First-principles data

diffusion of the interstitial N in bulk tetragonal MoSi2; RPBE+D4 (remark: the same calculation in r2SCAN missed its lab check); Em: 1.21 eV
cobalt disilicide (CoSi2) [Fm-3m], vacancy-mediated Ca diffusion, substitutional on the Si site, paired with V_Si; r2SCAN (remark: not checked against measurements; an upper bound; activation energies built on it missed their lab check); migration barrier in all three dimensions: 3.57 eV
W [Pm-3n], Ta migration by the vacancy mechanism, on W's site, paired with a vacancy of W; PBEsol on r2SCAN geometries (remark: not checked against measurements); energy barrier for migration parallel to [100]: 3.05 eV; upper bound on the barrier to 3D long-range migration, Em: 3.16 eV; energy of the highest solute–vacancy exchange transition state above the lowest-energy solute–vacancy pair: 1.06 eV; solute–vacancy binding enthalpy at 0 K (positive when the pair is bound): 0.11 eV
rhodium silicide (RhSi) [Pnma], Mg hopping between interstitial positions, lattice parameters b < a < c; r2SCAN (remark: not checked against measurements); energy barrier for migration parallel to [010]: 0.68 eV; in-plane migration barrier, (100) plane: 0.95 eV; migration barrier in all three dimensions: 1.57 eV; highest saddle-point energy along the Mg diffusion path relative to bulk Mg: 3.49 eV; energy of the true interstitial relative to the lowest-energy configuration, in which it occupies a host site: 0.06 eV; diffusion barrier between interstitial sites, excluding paths that rest on a host atom's site: 0.90 eV
zirconium nitride (ZrN) [Fm-3m], vacancy-mediated Sc diffusion, substitutional on the Zr site, paired with V_Zr; optB86b-vdW on r2SCAN geometries (remark: not checked against measurements; activation energies built on it missed their lab check); migration barrier in all three dimensions: 4.46 eV; energy of the highest solute–vacancy exchange transition state above the lowest-energy solute–vacancy pair: 3.80 eV
diffusion of the interstitial N along the coincidence interface of C54 TiSi2(001) with bcc Ta(110), matched at 6:15 surface cells, rotated by 10.7°, Ta strained by 1.6% and 0.2%, with a the shortest axis and c the longest; PBEsol (remark: the same calculation in r2SCAN missed its lab check; an idealized interface; the defect probably lies lower away from the interface); migration activation energy Ea,m parallel to [110]: 1.88 eV; in-plane diffusion barrier ⊥ [110]: 1.88 eV; lowest-direction migration energy relative to bulk: 1.07 eV; migration barrier in the easiest direction minus the bulk's, plus the segregation energy: -2.22 eV
platinum dialuminide (PtAl2) [Fm-3m], vacancy-mediated Fe diffusion, substitutional on the Al site, paired with V_Al; optB86b-vdW on r2SCAN geometries (remark: not checked against measurements; activation energies built on it missed their lab check); migration barrier in all three dimensions: 0.88 eV; energy of the highest solute–vacancy exchange transition state above the lowest-energy solute–vacancy pair: 0.86 eV
tungsten carbide (WC) [P-6m2], vacancy-mediated Zr diffusion, substitutional on the W site, paired with V_W; optB86b-vdW on r2SCAN geometries (remark: not checked against measurements; activation energies built on it missed their lab check); in-plane migration barrier, (001) plane: 3.90 eV; upper bound on the barrier to 3D long-range migration, Em: 3.90 eV; energy of the highest solute–vacancy exchange transition state above the lowest-energy solute–vacancy pair: 2.00 eV
Al3Ni2 [P-3m1], vacancy-mediated Rh diffusion, substitutional on the Ni site, paired with V_Ni; PBEsol on r2SCAN geometries (remark: not checked against measurements; activation energies built on it missed their lab check); in-plane migration barrier, (001) plane: 2.67 eV; upper bound on the barrier to 3D long-range migration, Em: 2.74 eV; energy of the highest solute–vacancy exchange transition state above the lowest-energy solute–vacancy pair: 2.74 eV
ruthenium monosilicide (RuSi) [Pm-3m], Al hopping between interstitial positions; optB86b-vdW on r2SCAN geometries (remark: not checked against measurements); migration barrier in all three dimensions: 1.84 eV; highest saddle-point energy along the Al diffusion path relative to bulk Al: 7.21 eV; energy of the true interstitial relative to the lowest-energy configuration, in which it occupies a host site: 1.83 eV; diffusion barrier between interstitial sites, excluding paths that rest on a host atom's site: 0.80 eV
silver (Ag) [Fm-3m], vacancy-mediated Si diffusion, substitutional on the Ag site, paired with V_Ag; PBEsol on r2SCAN geometries (remark: not checked against measurements); migration barrier in all three dimensions: 0.48 eV; energy of the highest solute–vacancy exchange transition state above the lowest-energy solute–vacancy pair: 0.48 eV; solute–vacancy binding enthalpy at 0 K (positive when the pair is bound): 0.01 eV
diffusion of the substitutional Cu–Al-vacancy pair along the Σ3 (112)[1-10] STGB of CsCl-type RhAl; r2SCAN (remark: not checked against measurements); migration activation energy Ea,m parallel to [1-10]: 2.35 eV; migration activation energy Ea,m parallel to [11-1]: 2.99 eV; lowest-direction migration energy relative to bulk: -0.13 eV; migration barrier in the easiest direction minus the bulk's, plus the segregation energy: 0.12 eV